Computed values

r2SCAN+rVV10 gives Al/Au(100) (single adatom) (remark: this method missed its lab check on barriers; a lower route may have been missed) an activation energy for adatom exchange with a surface atom of 0.113 eV.

PBEsol predicts that the W monomer on Al(111) with a quarter of the first-layer atoms replaced by Ru (remark: not checked against measurements; a lower route may have been missed; a lower site may have been missed; the adatom is metastable, as it's lower once it enters or rearranges the surface; the adatom is partly embedded, or the surface buckles under it; probably depends on the cell's size; functionals disagree on its spin; the added element's arrangement is assumed) has an activation energy for adatom exchange with a surface atom of 0.046 eV.

r2SCAN+rVV10 predicts that a single W adatom on one layer of pseudomorphic Au on Ru(0001) (remark: not checked against measurements; the adatom is metastable, as it's lower once it enters or rearranges the surface; a lower route may have been missed; functionals disagree on its spin; the added element's arrangement is assumed) has an activation energy for adatom exchange with a surface atom of 0.412 eV.

RPBE predicts that the Mo monomer on Ta(110) with a quarter of the first-layer atoms replaced by Mg (remark: not checked against measurements; the adatom is metastable, as it's lower once it enters or rearranges the surface; the added element's arrangement is assumed) has an activation energy for adatom exchange with a surface atom of 0.771 eV.

PBEsol gives a lone Rh adatom on a coherently strained 2 ML Rh overlayer on Cu(111) (remark: not checked against measurements; a lower route may have been missed; the adatom is partly embedded, or the surface buckles under it; the added element's arrangement is assumed) an activation energy for adatom exchange with a surface atom of 0.897 eV.

PBEsol predicts that one Mo atom adsorbed on two Pd monolayers grown pseudomorphically on W(110) (remark: not checked against measurements; a lower site may have been missed; the adatom is metastable, as it's lower once it enters or rearranges the surface; it may sink or react before it hops; the added element's arrangement is assumed) has an activation energy for adatom exchange with a surface atom of 0.127 eV.